Simulation summary

Within mBJ, Ca$_{3}$CdC$_{4}$O$_{12}$ in P$\bar{1}$ (remark: doubtful) is found to have an electron effective mass of 2.22 mₑ.

V$_{3}$W in Fm$\bar{3}$m was studied in DFT-PBE, where its near-Fermi-level density of states (DOS, window half-width ≈ 0.4 eV) equals 1.319 states/eV per atom and its enthalpy of mixing ΔH$_{mix}$ with respect to pure Im$\bar{3}$m vanadium and Im$\bar{3}$m tungsten equals -36.11 meV per atom.

A neutral Pt vacancy (next to 1 S, 3 Se and 2 Te) in Pt3TeSSe4 in Cm (27-atom cell) was studied in DFT (LDA) (remark: doubtful: the cell, or its vacuum, may be too small for this result), where its near-Fermi-level density of states (DOS, window half-width ≈ 0.4 eV) equals 0.253 states/eV per atom.

Within r2SCAN+D3(BJ), PbSnI$_{6}$ in R3 is found to have a lattice constant a of 7.630 angstrom, a c of 20.14 angstrom, a crystallographic density D$_{x}$ of 5.335 g/cc, an average distance from each atom to its closest neighbor of 2.930 angstrom and an average interlayer spacing of 6.713 angstrom.

Ga$_{3}$Al$_{2}$As$_{4}$Sb in R3m was studied in PET-MAD-S 1.6 (machine-learned potential), where its G$_{VRH}$ equals 37.30 GPa, its polycrystalline Young's modulus (Hill) equals 93.01 GPa, its C$_{11}$ equals 115.2 GPa, its C$_{12}$ equals 36.05 GPa, its C$_{13}$ equals 29.70 GPa and its C$_{33}$ equals 129.9 GPa.

A neutral S-on-Se antisite (site 1 of 2) in Hf2SSe2Te in P3m1 (24-atom cell) was studied in r2SCAN+rVV10+SOC (remark: doubtful), where its near-Fermi-level density of states (DOS, window half-width ≈ 0.4 eV) equals 0.129 states/eV per atom.

Within DFT-r2SCAN, CsO$_{3}$Cl in P2$_{1}$/m is found to have a lattice constant a of 5.193 angstrom, a unit cell dimension b of 6.016 angstrom, a c of 7.326 angstrom and a conventional unit-cell parameter β of 107.0 degrees.

A substitutional gallium impurity at the cadmium site (site 2 of 2) in CdZn$_{2}$O$_{3}$ in P3m1 (1 in 6) was studied in PBE+D3 (remark: doubtful), where its substitution energy equals -2.56 eV.

A neutral S vacancy (site 4 of 4) in TiMo3S8 in P-6m2 (36-atom cell) was studied in rev-vdW-DF2, where its mean outward displacement of first-shell atoms from the defect site equals 0.006 angstrom and its largest displacement magnitude among host-lattice atoms equals 0.082 angstrom.

A sheet of r-BN in R3m (1 layer) was studied in DFT (LDA), where its cleavage energy E$_{cl}$ equals 0.16 J m-2.

Within HSE06@PBE, CdZnS$_{2}$(11$\bar{2}$0) in P3m1 (3.9 Å film) is found to have a computed bandgap energy of 3.74 eV.

Within DFT-PBEsol, a neutral Zr vacancy in ZrSiS in Cmme (under +1.6% of biaxial strain in the (110) plane, 24-atom cell, from the pure elements) is found to have a ΔE$_{f}$ of 4.78 eV.